Simulation summary

## dissociation of adsorbed MoOCl4 into adsorbed MoCl4 and O on Mo-covered, Si-terminated tetragonal MoSi2(112) (19.4 Mo nm⁻²), in-plane cell area 1.24 nm²
r2SCAN+rVV10//rev-vdW-DF2 results
remark: the same calculation in rev-vdW-DF2 missed its lab check on clean surfaces' barriers; the barrier may be far too high, as the path may not begin at the reactant's lowest pose; the surface itself rearranges; the layer rearranges into a lower form than its reference; only an estimate, as no saddle converged
transition-state energy relative to the gas-phase reactant: -8.10 eV

## Lu6Ni2Ga (Immm), structure optimized with r2SCAN, axes chosen so that c > b > a
PBEsol results
areal ballistic conductance for transport normal to the (111) plane: 0.249 ×10¹⁵ S/m²

## HfO2 (polar orthorhombic Pca2₁) doped with Ca on 3.12% of the cation sublattice and charge-balanced by vacancies on 1.56% of O sites, (111) film with εxx = εyy = -2% in the film plane, one Hf31CaO63 SQS supercell, homogeneous reversal via space group Pbcm, O atoms traversing the cation planes
LDA results
remark: the same calculation in r2SCAN+rVV10 missed its lab check; real films switch at far lower fields
intrinsic coercive field for forward switching, from the steepest slope of the energy path: 18.9 MV/cm
theoretical intrinsic coercivity from the steepest slope of the polarization-reversal path, backward: 22.3 MV/cm

## gaseous EtCp, name: ethylcyclopentadienyl radical
B2GP-PLYP-D3(BJ)//ωB97X-D3(BJ) results
remark: not checked against measurements
vertical ionization energy: 8.01 eV
VEA: 1.47 eV
vertical detachment energy of the anion: 1.92 eV

## organosilicate glass (SiCOH) with two methyl groups to three Si (modelled as Si27C18O45H54), one Kr atom, at one cell's lowest site, centred 2.77 Å from the nearest atom of the undisturbed glass, closest contact Kr to H 2.90 Å, at rest
r2SCAN+rVV10 results
remark: the glass is a bond-switching model
largest harmonic wavenumber of the guest species with the host immobilized: 60 cm^-1
harmonic vibrational frequency of the guest's 2nd highest mode with the glass atoms frozen: 60 cm^-1
3rd highest guest harmonic frequency in the frozen-host approximation: 40 cm^-1

## electron attachment to an isolated SnCl2(NH2)2 molecule with dissociation into neutral SnCl2(NH2) and the NH2⁻ anion
PBE0-D3(BJ)//ωB97X-D3(BJ) results
remark: not checked against measurements
thermochemical onset at 0 K: 2.35 eV

## Si(111), with one F on each top Si atom, etch step (*Si)3SiF + HF(g) → (*Si)2SiF2 + *SiH (HF breaking the Si-Si back bond), 1.15 nm² cell
transition-state theory on ωB97M-V//r2SCAN+rVV10 with a CCSD(T) cluster correction results
remark: r2SCAN+rVV10 missed its lab check on barriers
base-10 logarithm of the forward rate per unoccupied site in s⁻¹, from the gas at 1 Torr, 25 °C: -26.4
base-10 logarithm of the forward rate per unoccupied site in s⁻¹, from the gas at 1 Torr, 250 °C: -13.8
base-10 logarithm of the forward rate per unoccupied site in s⁻¹, from the gas at 1 Torr, 600 °C: -7.0

## pyrrole adsorbed on dried amorphous SiO2, with strained, exposed Si and 1.4 free OH per nm², molecularly adsorbed at 0.69 per nm²
ωB97M-V//r2SCAN+rVV10 results
remark: the same calculation in r2SCAN+rVV10 missed its lab check; one small patch, and a learned potential made the glass; the surface is metastable, as it has a lower form
adsorbate binding energy Eb (more negative = stronger binding): -0.84 eV

## Si0.5Ge0.5(100)-(2×1):H (1 H per dimer atom), reaction Si-H* + aniline → Si-NHPh* + H2, A = 1.22 nm² per cell
r2SCAN+rVV10 results
remark: one random arrangement of the alloy
final-state (FS) bond length of the new N–Si bond: 1.75 Å

## amorphous HfO2 (6.7 F nm⁻²), reaction Hf* + 4 F* + 2 CH3OH(g) → Hf vacancy + HfF2(OCH3)2(g) + 2 HF(g) at a top Hf atom (originally bonded to 5 F and 1 O), surface area of 1.19 nm² per cell
RPBE//r2SCAN+rVV10 results
remark: r2SCAN+rVV10 missed its lab check on which materials etch; one patch of a glass that a learned potential made; the surface is metastable, as it has a lower form
overall reaction energy per atom removed: 2.43 eV

## gas-phase reaction Zr(NEt2)4 + HF → ZrF(NEt2)3 + HNEt2
PBE0-D3(BJ) results
magnitude of the imaginary vibrational frequency at the first-order saddle point: 86 cm^-1
length of the F-H bond being cleaved at the first-order saddle point: 1.037 Å
length of the Zr-N bond being cleaved at the first-order saddle point: 2.162 Å
forming N-H bond length in the transition state: 1.433 Å
forming Zr-F bond length in the transition state: 3.030 Å

## a-In–Ga–Zn–O with cation ratio In:Ga:Zn = 1:1:4, O atom (bonded to 4 Zn; 3.13 Å from the defect) at an O vacancy (charge 0; the missing O was bonded to 4 Zn; nearest metals Zn at 1.5 Å, Zn at 1.8 Å, Zn at 1.9 Å, Zn at 3.2 Å and Zn at 3.3 Å)
HSE06 on r2SCAN geometries results
remark: such values missed their lab check; a learned potential made the glass
¹⁷O NMR quadrupolar coupling parameter C_Q: -2.46 MHz

## wurtzite AlN (P63mc), Ga on Al's site
HSE06 results
closest gallium–nitrogen distance, charge state 0: 1.93 Å
magnitude of the Ga displacement from its lattice site for defect charge 0: 0.01 Å

## amorphous InGaZnO4, In atom (bonded to 6 O; 3.66 Å from the defect) at an O vacancy holding one H (charge -1; as H on metal; the missing O was bonded to 1 In, 2 Ga and 1 Zn; nearest metals Ga at 1.8 Å, Ga at 2.1 Å, In at 2.3 Å, Zn at 2.4 Å and In at 3.7 Å)
r2SCAN results
remark: such values missed their lab check, which had only other elements; a learned potential made the glass; metals trap two of the electrons, and in HSE06 such forms are almost never as stable as charge +1; the sign means little, as η is near 1
¹¹⁵In quadrupolar coupling constant C_Q: 216 MHz
ηQ: 0.93

## interstitial H near the interface of Al2O3 on As-terminated In0.5Ga0.5As(001), in In0.5Ga0.5As at a distance of 1.6 Å from its lower As-terminated (001) interface with Al2O3 (no. 2), 1-fold As-coordinated at q = +1, 1-fold at q = -1
HISS results
remark: one site in one model; a metastable level in HSE06; its depth differs with its charge; the same calculation in HSE06 missed its lab check
Fermi level position above the In0.5Ga0.5As VBM where the stable charge state changes between 0 and -1: 0.63 eV

## CO2(ads) → CO(ads) + O(ads) on Rh(211) at an O precoverage of 15.0 nm⁻², in-plane cell area 1.07 nm²
optB88-vdW//rev-vdW-DF2 results
remark: the same calculation in rev-vdW-DF2 missed its lab check on clean surfaces' barriers; the barrier may be too high, as the path starts above the reactants' lowest state; the layer rearranges into a higher form than its reference, and a lower one may exist; the search may have missed a lower arrangement of the layer
transition-state energy relative to the gas-phase reactant: 2.34 eV

## bare (110)-oriented molybdenum surface, S atom (in C2H5S; bonded to C, and to 3 Mo of the surface) of the adsorbed product of the step EtSH → SEt* + H* (EtSH dissociates at a bond to H), surface coverage 0.89 nm⁻²
RPBE ΔSCF on r2SCAN+rVV10 geometries results
remark: not checked against measurements; the product may have lower forms
core-level S 2p3/2 binding-energy shift (relative to S bonded to H and C in gaseous EtSH, after adding the adsorbate-free surface's work function): -1.92 eV

## amorphous In-Ga-Zn oxide (In:Ga:Zn = 2:1:3), O atom (bonded to 2 In and 1 Ga; 3.80 Å from the defect) at an O vacancy (charge +2; the missing O was bonded to 1 In, 1 Ga and 2 Zn; nearest metals Zn at 2.1 Å, Zn at 2.2 Å, In at 2.4 Å, Ga at 2.5 Å and In at 3.0 Å)
LAK on r2SCAN geometries results
remark: such values missed their lab check; a learned potential made the glass
¹⁷O NMR quadrupolar coupling parameter C_Q: 4.62 MHz

## gas-phase dissociative ionization e⁻ + GaMeCl2 → GaMeCl + Cl⁺ + 2 e⁻
ωB97M-V//ωB97X-D3(BJ) results
remark: not checked against measurements
thermochemical onset at 0 K: 17.36 eV

## electron-induced dipolar dissociation of gaseous GeFCl3 into Cl⁻ and GeFCl2⁺
B2GP-PLYP-D3(BJ)//ωB97X-D3(BJ) results
remark: not checked against measurements
thermochemical onset at 0 K: 9.18 eV

## gas-phase reaction CoCp(CO)2 + Si(NH2)4 → Co(NHSi(NH2)3)(CO)2 + CpH, second reactant: a molecular model of an amino group; surface modeled: silicon nitride
PBE0-D3(BJ)//ωB97X-D3(BJ) results
remark: not checked against measurements; another of the model's groups binds in the highest saddle, which may lie too low
ΔH‡(298 K) relative to separated reactants on the triplet surface: 117.7 kJ/mol

## gaseous ZrCl3(NEtMe)⁻, doublet, anion of: trichloro(ethylmethylamido)zirconium
ωB97X-D3(BJ) results
shortest central atom–ligand distance d(Zr–Cl): 2.448 Å
longest Zr–Cl distance from the central atom to a ligand: 2.463 Å
Zr-N internuclear distance: 2.039 Å
smallest Cl–Zr–Cl bond angle: 102 deg
largest angle subtended at Zr by two Cl atoms: 132 deg
smallest Cl–Zr–N bond angle: 100 deg

## bare Mo(110) versus 4H-SiC(0001), with one OH on each top Si atom, initial uptake of MoCl5 after the inhibitor (dimethylamino)trimethylsilane (100 Pa; a full layer wherever it stays), p_precursor = 10 Pa
transition-state theory on optB88-vdW//r2SCAN+rVV10 (no better than guessing on published processes) results
remark: r2SCAN+rVV10 missed its lab check on sticking probabilities; first steps on ideal surfaces, not a film's selectivity; this approach missed its lab check on selectivity; uptake on Mo(110) may be too high; uptake on hydroxylated SiC may be too high
log₁₀ of the uptake selectivity ratio, Mo(110) over hydroxylated SiC, at 250 °C: 7.3
log₁₀ of the uptake selectivity ratio, Mo(110) over hydroxylated SiC, at 400 °C: 7.1
log₁₀ of the uptake selectivity ratio, Mo(110) over hydroxylated SiC, at 550 °C: 6.9

## gaseous AlH(AsH3), name: (arsine)hydridoaluminium
binary-encounter-Bethe (BEB) theory on Hartree-Fock orbitals with an ωB97M-V threshold results
remark: not checked against measurements
Maxwell-averaged electron ionisation rate coefficient ⟨σv⟩ at Te = 2 eV: 1.4e-15 m³/s
Maxwell-averaged electron ionisation rate coefficient ⟨σv⟩ at Te = 3 eV: 6.7e-15 m³/s
Maxwell-averaged electron ionisation rate coefficient ⟨σv⟩ at Te = 5 eV: 2.9e-14 m³/s
Maxwell-averaged electron ionisation rate coefficient ⟨σv⟩ at Te = 10 eV: 1e-13 m³/s